PBEsol predicts that WC2 (P63/mmc) has a cell volume per atom of 9.2 Å³/atom.
PBEsol gives Ta2O5 (Cmmm) (biaxially strained by -0.8% in the (001) plane) (remark: without LO-TO splitting) a maximum zone-center phonon frequency (no LO-TO splitting) of 885 1/cm.
r2SCAN+rVV10 gives SnGeSi5C5 (Cm) an average DOS within approximately ±0.4 eV of the Fermi level of 0.138 states/eV per atom.
optB88-vdW predicts that WMo2Si6 (C222) (remark: doubtful: it includes the strain energy of another functional's geometry) has a formation energy from the elements of -0.24 eV atom⁻¹.
PBE predicts that Pb4As (I4/mmm) (remark: doubtful) has a nearest-neighbor distance averaged over all atoms of 3.260 Å.
vdW-DF-cx gives La2MnFeO6 (P4/mmm) an average DOS within approximately ±0.2 eV of the Fermi level of 0.308 states/eV per atom, a spin polarisation near the Fermi level of -43.04 % and a max. atomic spin moment ms of 3.057 μB.
r2SCAN gives Bi2RuFeO6 (R3) (biaxially strained by +1% in the (0001) plane) an average DOS within approximately ±0.2 eV of the Fermi level of 0.596 states/eV per atom, a spin polarisation near the Fermi level of 2.15 % and a max. atomic spin moment ms of 3.927 μB.
SevenNet-l3i5 (machine-learned potential) gives CuIr (P4/mmm) a bulk modulus K of 218 GPa.
HSE03 predicts that CdCoF4 (Cmmm) (spins alternating (110) planes) (remark: doubtful: the run may have ended in a false, metastable or unconverged electronic or spin state) has a max. atomic spin moment ms of 2.783 μB.
PBEsol predicts that CdHgZn3S5 (R3m) (+1.6% biaxial strain in the (0001) plane, other dimensions held) has a harmonic average of the effective mass of holes over crystal directions of 0.317 m0, a ΔE vs. the undeformed cell of 4.574 meV atom⁻¹ and a mean in-plane normal stress in the tension-positive convention of 2.281 GPa.
r2SCAN gives CoRuGeSi (Pmn21) an average DOS within approximately ±0.2 eV of the Fermi level of 0.454 states/eV per atom, a spin polarisation near the Fermi level of -59.38 % and a max. atomic spin moment ms of 0.989 μB.
PBE predicts that wolframite-type ScTaO4 (remark: doubtful) has a harmonic average of the effective mass of holes over crystal directions of 3.211 m0.